formula; space group; system; functional; remark; result
RhGeAs; No. 31; -; HSE06; -; magnetic moment 0.0 μB per atom
Ca2Pd2Cd; No. 71; -; PBEsol; -; "product of λ and the phonons' mean square energy 37 meV²; logarithmic mean energy of the phonons that couple 11.5 meV; thermodynamic critical field at 0 K 0 mT"
Ba3Ti2GeO9; No. 164; -; r2SCAN; -; volume 12 Å³ per atom
SbAsO4; P21/c; -; r2SCAN; -; magnetic moment 0.0 μB per atom
Mg2PtCd; No. 225; wavelength: 633, thickness: 10; PBEsol; -; "least plasma energy over polarisations 7.66 eV; ratio of the second-greatest to the greatest of the three principal plasma energies 1; reflectance at 633 nm 77 %; plasmonic quality −ε1/ε2 at 633 nm 1.02; lightness L* 92; redness a* -3"
Cs3Sc3Zr2S10; No. 8; -; r2SCAN, of the electrons alone, at long wavelengths; -; "birefringence 0.493; refractive index 2.288"
Sc2Ta4O2Se11; No. 164; -; r2SCAN+rVV10; -; volume 20 Å³ per atom
SrCeN2; R-3m; -; r2SCAN; -; formation energy -1.4 eV per atom
TlCuHfS3; No. 63; -; r2SCAN; -; static dielectric constant 36
KYPt2As2; P63/mmc; -; PBEsol; -; magnetic moment 0.0 μB per atom
NaLi2BrCl2; No. 36; -; r2SCAN; without LO-TO splitting; highest zone-center phonon 382 cm⁻¹
Hg3In2Te5Br2; Amm2; -; r2SCAN+rVV10; -; magnetic moment 0.0 μB per atom